P2S3Sc2SeTe2, ultrathin sheet | GGA-PBEsol (remark: doubtful) | ionization potential (IP) 6.08 eV
Se2Si, ultrathin sheet | PBE+rVV10L | ionization potential (IP) 5.68 eV
SSe3W2, ultrathin sheet, +1% in-plane uniaxial strain perpendicular to the shortest lattice vector | SCAN (remark: doubtful) | ionization potential (IP) 5.31 eV
SSeW, ultrathin sheet | HSE06@PBE (remark: doubtful) | ionization potential (IP) 5.99 eV
NiCl2, sheet, +1.2% biaxial strain in its plane | GGA-PBEsol | ionization potential (IP) 6.41 eV
SnS2 (tin sulfide), ultrathin sheet | r²SCAN | ionization potential (IP) 7.15 eV
SnSb2Te4, sheet | HSE06@PBE | ionization potential (IP) 4.70 eV
PbSnI6 (lead tin iodide), ultrathin sheet, isotropic in-plane strain of +2.4% | LDA | ionization potential (IP) 6.46 eV
CdInAlSe4 (cadmium indium aluminum selenide), ultrathin sheet, same cell size and shape as CdInAlS4 | GGA-PBE (remark: doubtful) | ionization potential (IP) 4.50 eV
H3OBr, sheet | WC | ionization potential (IP) 7.10 eV
NbReS4, sheet | GGA-PBEsol | ionization potential (IP) 5.80 eV
SSeSn, ultrathin sheet | HSEsol (remark: doubtful) | ionization potential (IP) 6.87 eV
GaTe (gallium telluride), ultrathin sheet | HSE | ionization potential (IP) 5.35 eV
Bi3SbSe6, ultrathin sheet | GGA-PBE | ionization potential (IP) 5.72 eV
Ge2SSe, sheet, +1% uniaxial strain along a shortest lattice vector | LDA | ionization potential (IP) 4.57 eV
BiGaSe2Te, ultrathin sheet | GGA-PBEsol (remark: doubtful) | ionization potential (IP) 5.64 eV
WMoS2Te2, sheet, +4.8% biaxial strain in its plane | LDA | ionization potential (IP) 5.33 eV
GeO4Sn2Zn, ultrathin sheet | HSE06@PBE (remark: doubtful) | ionization potential (IP) 5.58 eV
SnBiSbSe4, sheet | SCAN (remark: doubtful) | ionization potential (IP) 5.59 eV
ZnSn2O3 (zinc tin oxide), ultrathin sheet | LDA | ionization potential (IP) 4.87 eV
In6S2Se3Te, ultrathin sheet, isotropic in-plane strain of -1.2% | HSE06@PBE (remark: doubtful) | ionization potential (IP) 6.39 eV
MoS2 (molybdenum sulfide), ultrathin sheet | r²SCAN | ionization potential (IP) 6.08 eV
Ga4S2SeTe, ultrathin sheet | LDA (remark: doubtful) | ionization potential (IP) 5.79 eV
SSeTi, ultrathin sheet, ΔL/L0 = +3% along the in-plane direction orthogonal to a shortest lattice vector, other dimensions clamped | r²SCAN | ionization potential (IP) 5.57 eV